First-principles data

Q: What does r²SCAN give for rhombohedral Nb2VWC3 (R3m, No. 160)?
A: The lattice constant a is 3.089 Å and the lattice constant c is 29.53 Å.

Q: What does GGA-PBEsol give for a P atom occupying a N lattice site in triclinic Ba8AuN2 (P-1, No. 2) (1 in 6)?
A: The lattice constant a is 7.395 Å, the lattice constant b is 9.147 Å, the lattice constant c is 9.131 Å and the change in volume per atom is -0.009 %.

Task: estimate the r²SCAN result for Ag2PbBr4 (C2/m).
Answer: lattice constant a 12.67 Å, lattice constant b 4.539 Å and lattice constant c 7.885 Å

Q: What does GGA-PBEsol give for a Mn atom occupying a Bi lattice site (site 1 of 2) in monoclinic barium bismuth oxide (C2/m, No. 12) (1 in 6)?
A: The lattice constant a is 10.47 Å, the lattice constant b is 6.022 Å, the lattice constant c is 6.052 Å, the mean distance from the doped site to its 6 nearest neighbours is 1.960 Å and the change in volume per atom is -5.112 %.

Q: What does r²SCAN give for an Au atom occupying an Ag lattice site in tetragonal Hf3Mn2Ag (P4/mmm, No. 123) (1 in 4)?
A: The lattice constant a is 3.164 Å, the lattice constant c is 10.10 Å, the mean distance from the doped site to its 14 nearest neighbours is 3.105 Å and the change in volume per atom is -0.380 %.

Q: What does HSE give for orthorhombic Li3BrI2 (Imm2, No. 44)?
A: The lattice constant a is 4.406 Å, the lattice constant b is 13.23 Å and the lattice constant c is 6.196 Å.

Task: estimate the HSE result for monoclinic Y2ScAlO6 (P21/c, No. 14).
Answer: lattice constant a 5.283 Å, lattice constant b 5.536 Å and lattice constant c 9.250 Å

Q: What does r²SCAN give for tetragonal Ni3ZnAl2 (P4/mmm, No. 123)?
A: The lattice constant a is 2.864 Å and the lattice constant c is 8.542 Å.